First-principles data

According to DFT (r2SCAN), SnCd₇ in P4/mmm (applied [001]–[100] shear of +4.5%) (remark: doubtful) has an energy relative to the unstrained cell of -1.927 meV/atom.

According to PBEsol+U, barium zinc oxysulfide in Cmcm (ε_[100] = -1%, uniaxial) has an energy relative to the unstrained cell of 0.629 meV/atom and a uniaxial stress, positive in tension of -1.074 GPa.

According to CHGNet 0.3.0+D3(BJ) (machine-learned potential), tin dioxide in P6₃mc ((0001)-plane biaxial strain: +3%) has an energy relative to the unstrained cell of 18.64 meV/atom and a mean in-plane stress, positive in tension of 7.602 GPa.

At the PET-OMat-S+D3(BJ) (machine-learned potential) level, barium titanate in Amm2 (uniaxially strained by +1.5% along [001], zero transverse strain) shows an energy relative to the unstrained cell of 1.641 meV/atom and a uniaxial stress, positive in tension of 2.575 GPa.

According to non-SCC DFTB (tight binding), silica in P2₁2₁2₁ ((100)-plane biaxial strain: +0.75%) has an energy relative to the unstrained cell of 0.333 meV/atom and a mean in-plane stress, positive in tension of 0.532 GPa.

At the EAM (force field) level, Cu₃AgCo in Imm2 (uniaxially strained by -1.5% along [010], zero transverse strain) (remark: doubtful: it relaxed to a cell whose proportions differ from the given one's by over 8%) shows an energy relative to the unstrained cell of 1.556 meV/atom and a uniaxial stress, positive in tension of -2.574 GPa.

At the DFT (r2SCAN) level, Sr₆Li₂SbAsO₁₂ in R-3 ((11-20)-plane biaxial strain: +0.8%) shows an energy relative to the unstrained cell of 1.075 meV/atom and a mean in-plane stress, positive in tension of 1.552 GPa.

According to DFT (PBE), Na5Cl3I2 in C2/m (-0.5% biaxial strain in the (001) plane) has an energy relative to the unstrained cell of 0.283 meV/atom and a mean in-plane stress, positive in tension of -0.183 GPa.

According to GFN1-xTB (tight binding), ordered In₀.₂₅Ga₀.₇₅N in P6₃mc (applied [1-100]–[0001] shear of +2.25%) has an energy relative to the unstrained cell of 0.769 meV/atom and a shear stress of 0.795 GPa.

At the PET-OMat-S (machine-learned potential) level, Ti₈C₅ in R-3m (-3.6% equibiaxial strain in (0001), other strain components zero) shows an energy relative to the unstrained cell of 47.38 meV/atom and a mean in-plane stress, positive in tension of -18.27 GPa.

According to CHGNet 0.3.0+D3(BJ) (machine-learned potential), Ga₄In₄SSe₇ in Pm (ε_[010] = -1.2%, uniaxial) has an energy relative to the unstrained cell of 0.253 meV/atom and a uniaxial stress, positive in tension of -0.326 GPa.

At the PET-OMat-S (machine-learned potential) level, Hg3SSeTe in P3m1 (+1.6% biaxial strain in the (0001) plane) shows an energy relative to the unstrained cell of 3.384 meV/atom and a mean in-plane stress, positive in tension of 1.076 GPa.

According to DFT (PBEsol), PbCl2 in Fm-3m (+1.5% uniaxial strain along [110]) has an energy relative to the unstrained cell of 0.543 meV/atom and a uniaxial stress, positive in tension of 0.424 GPa.

According to DFT (LDA), MgZn2O3 in P3m1 (+0.75% biaxial strain in the (0001) plane) has an energy relative to the unstrained cell of 0.802 meV/atom and a mean in-plane stress, positive in tension of 1.492 GPa.

According to PET-OMat-S (machine-learned potential), NbSi₂C₃ in I-4m2 (ε_[001] = -3%, uniaxial) has an energy relative to the unstrained cell of 7.467 meV/atom and a uniaxial stress, positive in tension of -6.585 GPa.

At the DFT (LDA) level, ordered Hf₀.₂₅Ti₀.₇₅O₂ in C222 (uniaxially strained by +2.4% along [010], zero transverse strain) shows an energy relative to the unstrained cell of 3.980 meV/atom and a uniaxial stress, positive in tension of 4.995 GPa.